First-principles data

## Cu2 Na3 O6 Sb1 [C2/m, No. 12], Cu-site Ag, 1/6 substitution
r²SCAN results
remark: not the ground state
net spin moment of the cell: 4 μB
largest spin moment on one atom: 0.664 μB

## Mg7 O8 Zn1 [P4/mmm, No. 123]
HSE03 results
calculated widest gap near the Fermi level: 4.552 eV
calculated gap between filled and empty levels: 4.552 eV

## Ag1 Ga1 O2 [Pna21, No. 33], (100)-oriented surface, film 13.6 angstroms in thickness
HSE06 results
ionization energy: 6.19 eV

## Ru1 Ta3 W2 [P4/mmm, No. 123], (110)-oriented surface, film 4.5 angstroms in thickness
PBEsol results
surface energy: 3.05 J/m2

## Ir2 Si2 Sr1 [I4/mmm, No. 139], neutral Si vacancy, vs. pure elements, 45 atoms/cell
r²SCAN-L results
remark: doubtful: it includes the strain energy of another functional's geometry
formation energy: 2.97 eV

## AgSn2Bi [Cmcm]
HSE06 results
calculated band gap: 0.00 eV

## TiIrGe [P-62c], neutral Ti vacancy, 36-atom cell, from the pure elements
PET-MAD-S 1.6 (machine-learned potential) results
formation energy: 3.58 eV

## Au2 K1 Rb1 [Amm2, No. 38], (110)-oriented surface, film 10.0 angstroms in thickness
PBEsol results
surface energy: 0.23 J/m2

## MoReSe4 [Cm]
rev-vdW-DF2 results
density of states within about 0.2 eV of the Fermi level: 0.438 states/eV per atom

## MgAl4O7 [C2/c], neutral Al interstitial, 48-atom cell, from the pure elements
r²SCAN+D3(BJ)-ATM results
remark: doubtful: it includes the strain energy of another functional's geometry
formation energy: 4.89 eV

## Au1 Sr1 Zn3 [I4mm, No. 107], (100)-oriented surface, film 6.4 angstroms in thickness
vdW-DF3-opt1 results
remark: doubtful
density of states within about 0.2 eV of the Fermi level: 0.549 states/eV per atom

## Fe1 In6 Os1 [Pmn21, No. 31]
r²SCAN results
mean distance from Fe to its 9 nearest neighbours: 2.715 Å